Computed values

Task: estimate the r2SCAN+rVV10 result for the (10-11) facet of rhombohedral Ca6N2Te3 (R-3c) (remark: may be polar).
Answer: E_surf 0.96 J/m^2

Q: What does r2SCAN give for the (001) facet of monoclinic NdCuO3 (C2/m)?
A: The E_surf is 0.90 J/m^2.

Q: What does r2SCAN give for the (010) facet of orthorhombic Sr3ONF (Imm2)?
A: The E_surf is 0.54 J/m^2.

Task: estimate the r2SCAN result for the (101) facet of tetragonal Si2BP (I-42d).
Answer: E_surf 1.81 J/m^2

Q: What does LDA give for the (0001) facet of rhombohedral Ga7Ge9Te8 (R3m)?
A: The E_surf is 0.09 J/m^2.

Q: What does r2SCAN give for the (112) facet of orthorhombic Ti4AgGa7Al4 (Pmmm)?
A: The E_surf is 1.48 J/m^2.

Q: What does r2SCAN give for the (110) facet of monoclinic Lu2Mo3O12 (C2/c)?
A: The E_surf is 0.50 J/m^2.

Q: What does r2SCAN give for the (102) facet of tetragonal La2WO6 (I41/acd)?
A: The E_surf is 0.83 J/m^2.

Q: What does r2SCAN give for the (331) facet of cubic Zr2W3Re (P4332)?
A: The E_surf is 3.25 J/m^2.

Q: What does r2SCAN give for the (001) facet of monoclinic Sc4TiTaC5 (Cm)?
A: The E_surf is 1.99 J/m^2.

Task: estimate the r2SCAN result for the (110) facet of monoclinic TaW2Co2NiB3 (P21/c) (no spin).
Answer: E_surf 3.70 J/m^2

Task: estimate the r2SCAN result for the (001) surface of BaLaPd4GeSi3 (P4/mmm) (another cut).
Answer: E_surf 0.82 J/m^2

Task: estimate the r2SCAN result for the (111) surface of Fe2As (Amm2).
Answer: E_surf 0.67 J/m^2

Task: estimate the PBEsol result for the (10-12) facet of hexagonal VRe3C2 (P63/mmc).
Answer: E_surf 3.52 J/m^2

Q: What does r2SCAN give for the (210) facet of cubic PdF2 (Pa-3)?
A: The E_surf is 0.84 J/m^2.

Task: estimate the r2SCAN result for the (10-13) facet of hexagonal ordered Zr2W1.5Mo1.5Re (P-6m2).
Answer: E_surf 2.93 J/m^2

Q: What does r2SCAN+rVV10 give for the (011) facet of monoclinic PbSnP4N8 (Pc) (remark: may be polar)?
A: The E_surf is 1.33 J/m^2.

Q: What does r2SCAN give for the (10-10) facet of hexagonal TiCo6Ge6 (P6/mmm)?
A: The E_surf is 1.61 J/m^2.

Q: What does r2SCAN+rVV10 give for the (110) facet of orthorhombic AlNbMoO6 (Cmmm) (remark: may be polar)?
A: The E_surf is 1.45 J/m^2.

Task: estimate the r2SCAN result for the (0001) surface of MgRh2Pb2 (P-3m1).
Answer: E_surf 0.59 J/m^2

Q: What does r2SCAN give for the (201) surface of BaCaScGaSnO3 (P4/nmm)?
A: The E_surf is 0.76 J/m^2.

Task: estimate the r2SCAN result for the (151) facet of orthorhombic K3Sr2Ca2Bi3F20 (Cmmm).
Answer: E_surf 0.32 J/m^2

Task: estimate the r2SCAN+rVV10 result for the (11-20) surface of HgCd2F6 (P-6).
Answer: E_surf 0.80 J/m^2

Q: What does r2SCAN give for the (010) surface of Sc3HfP4 (Cmmm)?
A: The E_surf is 0.87 J/m^2.

Q: What does r2SCAN give for the (001) facet of monoclinic ordered Ba0.5Ca0.5H2 (P21/c)?
A: The E_surf is 0.46 J/m^2.

Q: What does r2SCAN give for the (11-20) facet of hexagonal YNi3Cu2 (P6/mmm) (no spin)?
A: The E_surf is 1.90 J/m^2.

Q: What does r2SCAN give for the (100) facet of orthorhombic CaGe (Cmcm)?
A: The E_surf is 1.09 J/m^2.

Task: estimate the r2SCAN result for the (110) facet of triclinic ordered NaBa1.5Sr1.5CaB3N6 (P-1).
Answer: E_surf 1.03 J/m^2

Task: estimate the r2SCAN+rVV10 result for the (110) surface of Tl3NbS4 (Pnma).
Answer: E_surf 0.31 J/m^2

Task: estimate the r2SCAN result for the (0001) surface of La3SmNi4 (P3m1).
Answer: E_surf 0.45 J/m^2

Q: What does r2SCAN give for the (11-23) surface of Mo3S3Br (R-3)?
A: The E_surf is 0.44 J/m^2.

Q: What does r2SCAN give for the (230) facet of orthorhombic Be3WN4 (Pmn21)?
A: The E_surf is 1.10 J/m^2.